With r²SCAN, we obtain for orthorhombic WGaSi (Fdd2, #43) a formation energy of -0.08 eV per atom.